Nb10Si6C (P-31m), neutral C interstitial, 34-atom cell, from the pure elements
functional: MACE-MPA-0 (machine-learned potential)
formation energy E_f: -0.9 eV

Ge4SnSr2Zn3 (P-4m2), Ge(Zn)^{×} center (5-fold site), relative to the pure elements, supercell of 30 atoms
functional: PBEsol
remark: doubtful
formation energy E_f: 0.7 eV

Y8Si3Te3Se (R-3m), neutral Se interstitial, 30-atom cell, from the pure elements
functional: rev-vdW-DF2
remark: doubtful: it includes the strain energy of another functional's geometry
formation energy E_f: -4.9 eV

MnIn2SnO6 (R-3), neutral In vacancy, 30-atom cell, from the pure elements
functional: r²SCAN
remark: not the ground state
formation energy E_f: 3.8 eV

AlCrLa3S7 (P6_3), V(S)^{×} center (site 3 of 3), relative to the pure elements, supercell of 24 atoms
functional: SCAN+rVV10
remark: doubtful: it includes the strain energy of another functional's geometry
formation energy E_f: 4.0 eV

BrNaO2 (P2_1/c), V(O)^{×} center (4-fold site), relative to the pure elements, supercell of 32 atoms
functional: LDA
remark: doubtful: it includes the strain energy of another functional's geometry
formation energy E_f: 0.4 eV

Cu3Ga4IrSr2 (P-4m2), Ga(i)^{×} center, relative to the pure elements, supercell of 30 atoms
functional: PET-OMAD-S (machine-learned potential)
formation energy E_f: 1.3 eV

Mg4RbSb3 (P4/mmm), V(Mg)^{×} center, relative to the pure elements, supercell of 32 atoms
functional: SevenNet-0 (machine-learned potential)
formation energy E_f: 0.9 eV

CuSe7SiY3 (P6_3), V(Y)^{×} center, relative to the pure elements, supercell of 24 atoms
functional: PET-OMat-S+D3(BJ) (machine-learned potential)
formation energy E_f: 7.2 eV

BePbZn6S8 (Cm), neutral S vacancy (site 2 of 8), 32-atom cell, from the pure elements
functional: r2SCAN+rVV10
formation energy E_f: 3.8 eV

BaCaS3Zn (Cmcm), S(i)^{×} center, relative to the pure elements, supercell of 36 atoms
functional: PBEsol
formation energy E_f: 1.3 eV

Pd5Ti3 (Ibam), V(Ti)^{×} center (next to 10 Pd and 2 Ti), 32-atom supercell, Pd-rich conditions
functional: PET-MAD-S 1.6 (machine-learned potential)
formation energy E_f: 0.7 eV

Pb5SnTe6 (P2/m), Te(Pb)^{×} center (site 2 of 3), relative to the pure elements, supercell of 24 atoms
functional: HSE06
remark: doubtful: it includes the strain energy of another functional's geometry
formation energy E_f: 2.2 eV

Ba8Sb5Te (I-4), V(Ba)^{×} center (site 2 of 2), relative to the pure elements, supercell of 28 atoms
functional: SevenNet-0 (machine-learned potential)
formation energy E_f: 2.4 eV

Cr2Ni13 (P-1), V(Ni)^{×} center (site 7 of 7), 30-atom supercell, Ni-rich conditions
functional: r²SCAN
remark: doubtful: the cells may be in different spin or electronic states, so their differences needn't come from the stated change
formation energy E_f: 0.1 eV

Ba3Sr2Sb3 (P63/mcm), neutral Ba-on-Sr antisite, 32-atom cell, from the pure elements
functional: r2SCAN+D3(BJ)
formation energy E_f: -0.1 eV